With DFT-HSE06, we obtain for a neutral Zr-on-Hf antisite (site 2 of 4) in a sheet of Hf4ZrSe8Te2 (30-atom cell) (remark: doubtful: the cell may not be fully relaxed) an electron affinity of 4.86 eV.
With vdW-DF-cx, we obtain for BaHOCl (010) (space group Pnma, #62) (slab thickness = 9.5 Å) an electron affinity of 0.45 eV.
With HISS+SOC, we obtain for GaCdAgTe3 (010) (space group Cm, #8) (slab thickness = 4.4 Å) an electron affinity of 3.10 eV.
Calculations on Ga3InN2Sb2 (010) (space group Cm, #8) (slab thickness = 7.6 Å) with r²SCAN+SOC yield an electron affinity of 4.01 eV.
With TASK, we obtain for ordered MgSe0.5Te0.5 (11-20) (space group R3m, #160) (slab thickness = 6.6 Å) an electron affinity of 2.13 eV.
Calculations on Sn4CdSe5 (100) (space group I4/m, #87) (slab thickness = 14.0 Å) with DFT-r2SCAN yield an electron affinity of 3.84 eV.
Calculations on SnHgTl2Te4 (100) (space group I-42m, #121) (slab thickness = 16.8 Å) with WC yield an electron affinity of 4.60 eV.
Calculations on dicopper tin trisulfide (110) (space group Cmc2_1, #36) (slab thickness = 11.4 Å) with HSEsol yield an electron affinity of 4.62 eV.
Calculations on Ni2CoNaO6 (100) (space group C2/m, #12) (slab thickness = 9.3 Å) with DFT-PBEsol yield an electron affinity of 6.25 eV.
With PBEsol+D3(BJ), we obtain for Mg2GeSiO6 (010) (space group P2_1/c, #14) (slab thickness = 10.1 Å) an electron affinity of 3.42 eV.
With HSE12s, we obtain for ReCsCl6 (11-20) (space group R-3, #148) (slab thickness = 4.7 Å) (remark: doubtful: this k-mesh is coarse for a metal) an electron affinity of 6.16 eV.
With DFT-HSE06, we obtain for GdRbO2 (11-20) (space group R-3m, #166) (slab thickness = 7.0 Å) an electron affinity of 0.96 eV.
Calculations on Cd3MgSeTe3 (11-20) (space group P3m1, #156) (slab thickness = 11.3 Å) with HISS yield an electron affinity of 3.65 eV.
Calculations on a two-dimensional crystal of ZrCu2S3 with r²SCAN+D3(BJ) yield an electron affinity of 4.61 eV.
With r²SCAN+D3(BJ), we obtain for VNbO5 (010) (space group P2_1/m, #11) (slab thickness = 7.4 Å) an electron affinity of 5.02 eV.
With DFT-r2SCAN, we obtain for PtBaTeO6 (11-20) (space group P312, #149) (slab thickness = 5.3 Å) (remark: doubtful: the cells may differ in a second way, such as a distortion that only some of them made, so their differences needn't come from the stated change) an electron affinity of 6.00 eV.